bare Ru(0001), surface Ru atom (bonded to 9 Ru, and to N of the adsorbate; 0.1 Å above the adsorbate-free surface's top heavy atom) beside intact adsorbed HNEt2, coverage 0.99 per nm² by r²SCAN+rVV10 -> min. Ru-Ru bond distance 2.62 Å, Ru-Ru bond length (max) 2.73 Å, length of the Ru-N bond to the adsorbed species 2.24 Å